compound  space group  case  functional  remark  result
Ba-substituted polar orthorhombic ZrO2 with Ba on 3.12% of cation sites and 1.56% of the O sites vacant to compensate it  -  (001) film with εxx = εyy = -2% in the film plane, one quasirandom Zr31BaO63 supercell, monodomain, index 1 for the long axis, index 3 for the polarization direction relative to fluorite  r2SCAN  not checked against measurements  31 component of the piezoelectric stress tensor e -0.99 C/m²; 32 component of the piezoelectric stress tensor e -2.04 C/m²; 15 component of the piezoelectric stress tensor e -0.10 C/m²; 24 component of the piezoelectric stress tensor e 0.75 C/m²
α-aluminum oxide  R-3c  N_i center, lowest-energy configuration for each charge state  HSE06  the supercell may bias an open shell's anisotropy; not checked against measurements  hydrostatic strain-induced shift in formation energy for charge state q = 0 at ΔV/V = -1.5% 260 meV; hydrostatic strain-induced shift in formation energy for charge state q = 0 at ΔV/V = +1.5% -256 meV; change in defect formation energy at -2% biaxial strain in the (001) plane for charge state 0 624 meV; change in defect formation energy at +2% biaxial strain in the (001) plane for charge state 0 -603 meV; formation enthalpy change of the defect in charge state 0 with uniaxial loading along [100] to -1% strain, preferred orientation 65 meV; formation enthalpy change of the defect in charge state 0 with uniaxial loading along [100] to +1% strain, preferred orientation -186 meV
electron-attachment-induced SH loss from gas-phase SiH(SH) giving SiH⁻  -  -  CCSD(T)//ωB97X-D3(BJ)  not checked against measurements  minimum energy thermochemically required for the reaction at 0 K 2.53 eV
nickel monosilicide  Pnma  B diffusing interstitially, along the [100] axis of most rapid transport, exposed to B2H6 and H2 at 1 bar each, treated as a dilute solid solution with no compound precipitation  r2SCAN+rVV10 + harmonic transition-state theory on rescaled r2SCAN geometries and vibrations  not checked against measurements; a lower path may have been missed  common logarithm of the permeability coefficient in atoms per metre per second at 100 °C -11.8; common logarithm of the permeability coefficient in atoms per metre per second at 400 °C 5.9; common logarithm of the permeability coefficient in atoms per metre per second at 800 °C 14.3
AlCl(ads) → Al(ads) + Cl(ads) on Al3Ta(110) (Al termination)  -  -  rev-vdW-DF2  this method missed its lab check; the saddle is mainly another motion than the bond's breaking  activation barrier relative to the adsorbed reactant 0.15 eV; energy of the activated complex relative to the reactant in the gas phase -1.33 eV
YPd2O4  I4_1/a  r2SCAN-relaxed structure  r2SCAN + spin-orbit coupling + Boltzmann transport with a constant mean free path  not checked against measurements  three-axis average of the transverse orbital MR at a field-mean free path product of 100 T nm 0.71 %; three-axis average of the transverse orbital MR at a field-mean free path product of 1000 T nm 27 %; longitudinal orbital MR (three-axis average, field × mean free path = 100 T nm) 0.54 %; longitudinal orbital MR (three-axis average, field × mean free path = 1000 T nm) 16 %
H_i in a-In-Ga-Zn-O (In:Ga:Zn = 2:1:1)  -  net charge +1, hydroxide with Ga–O = 1.99 Å, In–O = 2.17 Å, Zn–O = 2.20 Å, shortest noncovalent H···O distance 1.77 Å  r2SCAN  a learned potential made the glass; this method's wavenumbers just missed their lab check  calculated harmonic O-H stretch frequency 3338 1/cm; interatomic distance of the O–H bond 0.984 Å; q_Bader(H) 0.62 e
amorphous Ga2O3  -  Ga atom (neighbours O at 1.84, 1.85, 1.85 and 1.91 Å; nearest metal Ga at 2.91 Å; 6.9 Å from the defect) at an O vacancy holding one H (charge 0; as H on metal; the missing O was bonded to 3 Ga; nearest metals Ga at 1.8 Å, Ga at 1.8 Å, Ga at 1.9 Å, Ga at 3.1 Å and Ga at 3.7 Å)  r2SCAN  a learned potential made the glass; this form is never the stable one in HSE06  s-channel spin population in the atom's projector augmented-wave sphere 0.003 electrons; l = 1 projected spin population in the atom's PAW augmentation sphere 0.003 electrons; d-projected spin population within the atomic PAW sphere 0.001 electrons
the reaction CH3OH* + Cl* → CH3O* + HCl* on Rh(111) precovered with 6.0 Cl per nm²  -  1.01 nm² cell  harmonic transition-state theory on RPBE//rev-vdW-DF2  -  log10 of the site-normalized forward rate constant in s⁻¹ at unit coverages, 200 °C -1.0; log10 of the site-normalized forward rate constant in s⁻¹ at unit coverages, 300 °C 1.5; log10 of the site-normalized forward rate constant in s⁻¹ at unit coverages, 400 °C 3.3; log10 of the reverse rate constant in s⁻¹ at 300 °C, per site at unit coverages 10.5
non-crystalline In–Ga–Zn oxide with [In]:[Ga]:[Zn] = 4:2:3  -  Zn atom (bonded to 4 O at 1.89 to 2.11 Å), quenched sample no. 5, free of defects  HSE06 on r2SCAN geometries  such values missed their lab check; a learned potential made the glass  ⁶⁷Zn quadrupole coupling C_Q (eQV_zz/h) -22.0 MHz
α-quartz silicon dioxide  -  Hf_Si-O_i pair, charge -1, spin 1/2, about C1 symmetry, nucleus: O with 1 Si at 1.79 Å, 1 Hf at 2.04 Å and 1 O at 2.05 Å, part of the defect and with the most spin  r2SCAN on HSE06 geometries  in a test radical the isotropic part was over 25% off the all-electron value  ¹⁷O isotropic hyperfine coupling constant -64.0 MHz; ¹⁷O anisotropic hfi parameter (A∥ − a)/2 -93.3 MHz
initially bare Cu(111), after adsorbing 18.2 S per nm²  -  0.66 nm² cell  r2SCAN+rVV10  a rebuilt layer, which a real surface needn't reach; from a provisional projection  ICOHP prior to modification, averaged over the intact Cu–Cu back bonds of a lifted surface Cu that ends up bound to 3 added S -0.90 eV; mean ICOHP of the surviving back bonds to copper after modification, for a lifted surface copper atom bonded to 3 of the added sulfur atoms -0.44 eV
P-3m1 Pt2Al3(01-12) with one adsorbed N atom per cell  -  surface cell area 151 Å²  PBEsol + spin-orbit coupling + Boltzmann transport  the same calculation in r2SCAN missed its lab check on pure metals  complement of the specularity parameter, 1 - p (0 for specular scattering) 0.743; Δρ·d per surface, thick-film limit, averaged over current directions 22.17 μΩ cm nm; Δρ·d per surface, thick-film limit, I ∥ [2-1-10] 14.21 μΩ cm nm; Δρ·d per surface, thick-film limit, I ∥ [01-1-1] 30.25 μΩ cm nm; defect cross-section for diffuse scattering 30.0 Å²; surface-defect resistivity increase times thickness, referred to the clean surface, per 1 nm⁻² of defects 8.96 μΩ cm nm
gas-phase ion-pair formation e⁻ + nPrCHO → nPr⁺ (rearranged) + HCO⁻ + e⁻  -  parent molecule: butanal  r2SCAN-D4//ωB97X-D3(BJ)  not checked against measurements  minimum energy thermochemically required for the reaction at 0 K 10.29 eV
electron-impact dissociative attachment of CF2BrI gas forming CF2I and Br⁻  -  -  r2SCAN-D4//ωB97X-D3(BJ)  not checked against measurements  minimum energy thermochemically required for the reaction at 0 K -0.75 eV
P in place of one Ir atom 4.4 Å below the Ir(111) surface  -  -  rev-vdW-DF2  -  z(P) − z(top atoms of clean surface) -4.41 Å; Δr(P) relative to the lattice site 0.41 Å; shortest P–Ir distance 2.39 Å; Bader charge of the phosphorus atom 0.20 e; largest shift in a host atom's position 0.09 Å
gas-phase reaction WO3 → WO2 + O  -  -  ωB97M-V//PBE0-D3(BJ)  not checked against measurements; spin-contaminated  BDE_298 574.9 kJ/mol; Gibbs energy change on reaction at 298 K and 1 bar 532 kJ/mol; Gibbs energy change on reaction at 500 K and 1 bar 502 kJ/mol; Gibbs energy change on reaction at 700 K and 1 bar 473 kJ/mol
layered hexagonal AlN co-doped with 25 cat% Mg and 12.5 cat% Ta, held flat  -  wz (0001) in-plane lattice, ε∥ = 0%, 1 SQS, Al30Mg12Ta6N48  r2SCAN+rVV10  not checked against measurements  energy above the wurtzite film 225.8 meV per formula unit
CH3N(CH2)CH3 adsorbed on Al-terminated γ-TiAl(110)  -  -  r2SCAN+rVV10//rev-vdW-DF2  the same calculation in rev-vdW-DF2 missed its lab check; the slab's lower magnetic state isn't used  formation energy relative to CH4(g), NH3(g) and H2(g) 2.49 eV
rhodium silicide  P2_13  freestanding [110]-oriented nanowire, 1.16 nm in diameter,, wire stoichiometry Rh27Si27, 54 atoms in the 1D unit cell, temperature 300 K, axial current flow  PBEsol on rescaled r2SCAN geometries  not checked against measurements  ballistic Landauer conductance 2.43 G₀; ballistic conductance per unit cross-sectional area 0.180 ×10¹⁵ S/m²; Sharvin conductance per unit area relative to the bulk value 1.79; conductivity ratio σ/σ_bulk assuming equal, constant relaxation times 0.817
cyclo[CH(SiH3)CHCHCHCH] adsorbate on the Si-terminated IrSi(011) facet (axes b < a < c)  -  -  rev-vdW-DF2  some starts fell apart, so it may be short-lived  smallest bond length between C of the adsorbate and Si of the surface 1.92 Å; smallest bond length between C of the adsorbate and Ir of the surface 2.34 Å; d_Si–H of the adsorbed species 1.49 Å; d_Si–C of the adsorbed species 1.89 Å; largest C-C bond length inside the adsorbate 1.56 Å
Ga-Zn-O in the amorphous phase (Ga:Zn at. ratio 5:1)  -  O atom (bonded to 2 Ga and 1 Zn at 1.88 to 1.92 Å), quenched sample no. 2, free of defects  r2SCAN with semicore states  such values missed their lab check; a learned potential made the glass  ¹⁷O quadrupole coupling constant (C_Q) 3.93 MHz
In-Ga-O in the amorphous phase (In:Ga at. ratio 1:1)  -  Ga atom (neighbours O at 1.81, 1.84, 1.85 and 1.89 Å; nearest metal Ga at 3.08 Å; 4.64 Å from the defect) at an O vacancy (charge +1; the missing O was bonded to 3 Ga; nearest metals Ga at 2.0 Å, Ga at 2.0 Å, Ga at 2.4 Å, In at 3.4 Å and Ga at 3.7 Å)  r2SCAN  a learned potential made the glass; it may ionize in a larger cell; this form is never the stable one in HSE06  s-channel spin population in the atom's projector augmented-wave sphere 0.007 electrons; l = 1 projected spin population in the atom's PAW augmentation sphere 0.005 electrons; d-projected spin population within the atomic PAW sphere 0.001 electrons
bare CoSi2(111) slab whose topmost trilayer is Si–Co–Si  -  surface Co atom (bonded to 7 Si, and to S of the adsorbate; 0.4 Å below the adsorbate-free surface's top heavy atom) beside reacted SF4 (split into FS (on Co and Si) and 3 × F (on Si)), surface concentration Γ = 0.91 nm⁻²  r2SCAN ΔSCF on r2SCAN+rVV10 geometries  its lab check passed, but had no case like this; its calibration, in a metal, may not carry over; other products may be lower  Co 2p3/2 BE (vs. EF, one-point calibration to experiment) 778.69 eV